Calculated properties

- NbSeS (C2/m): r2SCAN+rVV10 density of electronic states g(E) within roughly 0.4 eV on either side of the Fermi level 0.519 states/eV per atom
- Ti6NiPt (Pm-3), 1 + 1 superlattice: r2SCAN density of electronic states g(E) within roughly 0.4 eV on either side of the Fermi level 1.183 states/eV per atom
- AuIn (P63/mmc): PBEsol density of electronic states g(E) within roughly 0.4 eV on either side of the Fermi level 0.427 states/eV per atom, arithmetic mean of the Voigt and Reuss shear moduli 11.85 GPa, Hill-averaged Young's modulus 34.06 GPa, elastic constant C$_{11}$ 91.52 GPa, elastic constant C$_{12}$ 88.01 GPa, elastic constant C$_{13}$ 81.25 GPa
- Fe2CuCo2NiCdGa (Pmm2), 3 + 3 superlattice: PBEsol density of electronic states g(E) within roughly 0.4 eV on either side of the Fermi level 0.722 states/eV per atom, spin polarization P close to the Fermi level -47.50 %, max. atomic spin moment m$_{s}$ 2.805 μB
- AgCdZn$_{4}$NiFe (Pmmm), superlattice, 1/1 stacking: PBEsol density of electronic states g(E) within roughly 0.4 eV on either side of the Fermi level 0.520 states/eV per atom, spin polarization P close to the Fermi level -30.65 %, max. atomic spin moment m$_{s}$ 2.346 μB
- ordered TaMo$_{0.5}$W$_{0.5}$N (P4mm), superlattice, 1/1 stacking: LDA density of electronic states g(E) within roughly 0.4 eV on either side of the Fermi level 0.278 states/eV per atom
- Ir$_{2}$FeMo (P4/mmm): PBEsol density of electronic states g(E) within roughly 0.4 eV on either side of the Fermi level 0.835 states/eV per atom
- IrCu$_{3}$ (P6$_{3}$/mmc): r2SCAN density of electronic states g(E) within roughly 0.4 eV on either side of the Fermi level 0.855 states/eV per atom
- AuMnS2 (P2/c): r2SCAN density of electronic states g(E) within roughly 0.4 eV on either side of the Fermi level 0.450 states/eV per atom, spin polarization P close to the Fermi level -22.40 %, max. atomic spin moment m$_{s}$ 2.411 μB
- AlPdCaGe (R3m): r2SCAN density of electronic states g(E) within roughly 0.4 eV on either side of the Fermi level 0.435 states/eV per atom
- Au$_{8}$PdAgSr$_{2}$ (P$\bar{6}$m2), superlattice, 2/2 stacking: PBEsol density of electronic states g(E) within roughly 0.4 eV on either side of the Fermi level 0.340 states/eV per atom
- white tin (elemental tin): r2SCAN density of electronic states g(E) within roughly 0.4 eV on either side of the Fermi level 0.445 states/eV per atom
- ordered Zr$_{0.5}$Ti$_{0.5}$SeS (P2$_{1}$/m), superlattice, 2/2 stacking: LDA density of electronic states g(E) within roughly 0.4 eV on either side of the Fermi level 0.235 states/eV per atom
- WTaAs$_{2}$ (Pmc2$_{1}$), superlattice, 1/1 stacking: r2SCAN density of electronic states g(E) within roughly 0.4 eV on either side of the Fermi level 0.374 states/eV per atom
- Sn$_{2}$Pd$_{5}$Ag$_{5}$ (Pmmm), superlattice, 1/1 stacking: PBEsol density of electronic states g(E) within roughly 0.4 eV on either side of the Fermi level 0.323 states/eV per atom
- Sb3Te2 (R-3m): PBEsol density of electronic states g(E) within roughly 0.4 eV on either side of the Fermi level 0.537 states/eV per atom